## gaseous Si3Cl8⁺, doublet, cation of: octachlorotrisilane
ωB97X-D3(BJ) results
min. Hirshfeld spin on one Si atom: 0.16
most positive spin population of an individual silicon atom from Hirshfeld analysis: 0.24